| compound | system | theory | remark | result |
|---|---|---|---|---|
| pair of neutral Zr and Cd atoms in vacuum | lowest state found, head-on (180° c.m. scattering), c.m. energies | scalar-relativistic r²SCAN | not checked against measurements | distance of closest approach (at 300 eV) 0.928 Å; distance of closest approach (at 1000 eV) 0.691 Å; distance of closest approach (at 3000 eV) 0.4876 Å |
| pair of neutral Cl and Hf atoms in vacuum | lowest state found, head-on (180° c.m. scattering), c.m. energies | scalar-relativistic CCSD(T) | not checked against measurements | distance of closest approach (at 300 eV) 0.819 Å; distance of closest approach (at 1000 eV) 0.583 Å |
| pair of neutral F and Ga atoms in vacuum | lowest state found, head-on (180° c.m. scattering), c.m. energies | scalar-relativistic PBE0 | not checked against measurements | distance of closest approach (at 1000 eV) 0.4078 Å; distance of closest approach (at 3000 eV) 0.2651 Å |
| an isolated pair of neutral H and Cl atoms | lowest electronic state found, head-on collision, by centre-of-mass energy | scalar-relativistic ωB97M-V | not checked against measurements | distance of closest approach (at 1000 eV) 0.1215 Å; distance of closest approach (at 3000 eV) 0.0567 Å |
| pair of neutral P and Ta atoms in vacuum | lowest state found, head-on (180° c.m. scattering), c.m. energies | scalar-relativistic ωB97M-V | not checked against measurements; lacks spin-orbit coupling, which matters here | distance of closest approach (at 1 eV) 1.688 Å; distance of closest approach (at 3 eV) 1.635 Å; distance of closest approach (at 10 eV) 1.507 Å; distance of closest approach (at 30 eV) 1.307 Å; distance of closest approach (at 100 eV) 1.042 Å; distance of closest approach (at 300 eV) 0.803 Å |
| pair of neutral Re and Bi atoms in vacuum | lowest state found, head-on (180° c.m. scattering), c.m. energies | scalar-relativistic CCSD(T) | not checked against measurements; lacks spin-orbit coupling, which matters here | distance of closest approach (at 1 eV) 2.114 Å; distance of closest approach (at 3 eV) 2.015 Å; distance of closest approach (at 10 eV) 1.833 Å; distance of closest approach (at 30 eV) 1.606 Å; distance of closest approach (at 100 eV) 1.311 Å |
| pair of neutral Mo and Pb atoms in vacuum | lowest state found, head-on (180° c.m. scattering), c.m. energies | scalar-relativistic Hartree-Fock | not checked against measurements | distance of closest approach (at 300 eV) 0.999 Å; distance of closest approach (at 1000 eV) 0.747 Å; distance of closest approach (at 3000 eV) 0.545 Å |
| pair of neutral Sb and Pb atoms in vacuum | lowest state found, head-on (180° c.m. scattering), c.m. energies | scalar-relativistic MP2 | not checked against measurements | distance of closest approach (at 300 eV) 1.045 Å |
| pair of neutral Be and Os atoms in vacuum | lowest state found, head-on (180° c.m. scattering), c.m. energies | scalar-relativistic PBE0 | not checked against measurements | distance of closest approach (at 300 eV) 0.581 Å; distance of closest approach (at 1000 eV) 0.3893 Å; distance of closest approach (at 3000 eV) 0.2492 Å |
| an isolated pair of neutral Ga and Au atoms | lowest electronic state found, head-on collision, by centre-of-mass energy | scalar-relativistic LDA | not checked against measurements | distance of closest approach (at 1 eV) 1.763 Å; distance of closest approach (at 3 eV) 1.703 Å; distance of closest approach (at 10 eV) 1.569 Å; distance of closest approach (at 30 eV) 1.383 Å; distance of closest approach (at 100 eV) 1.141 Å; distance of closest approach (at 300 eV) 0.905 Å |
| an isolated pair of neutral Sb and Ta atoms | lowest electronic state found, head-on collision, by centre-of-mass energy | scalar-relativistic r²SCAN | not checked against measurements; lacks spin-orbit coupling, which matters here | distance of closest approach (at 1 eV) 1.995 Å; distance of closest approach (at 3 eV) 1.921 Å; distance of closest approach (at 10 eV) 1.763 Å; distance of closest approach (at 30 eV) 1.537 Å; distance of closest approach (at 100 eV) 1.249 Å |
| an isolated pair of neutral Rb and Ru atoms | lowest electronic state found, head-on collision, by centre-of-mass energy | scalar-relativistic Hartree-Fock | not checked against measurements | distance of closest approach (at 1 eV) 2.588 Å; distance of closest approach (at 3 eV) 2.164 Å; distance of closest approach (at 10 eV) 1.746 Å; distance of closest approach (at 30 eV) 1.448 Å; distance of closest approach (at 100 eV) 1.153 Å; distance of closest approach (at 300 eV) 0.910 Å |